[r²SCAN] CuPt-ordered AlGaAs2 [R3m, #160], temperature: 300, carriers: electrons, doping: 19: AMSET electron mobility along the second-best axis at 300 K = 3534 cm²/(V s), relative contribution of polar optical phonons to electron scattering in the pure crystal at 300 K = 92 %, polar optical phonon scattering rate of electrons in the pure crystal at 300 K = 5.3 per ps, μn from AMSET at 300 K and 10¹⁹ electrons/cm³ = 856 cm²/(V s), electron conductivity σn at 300 K (10¹⁹ electrons/cm³, AMSET) = 1371 S/cm, peak n-type thermoelectric power factor S²σ at 300 K along the most favorable axis, from AMSET = 12.7 μW/(cm K²)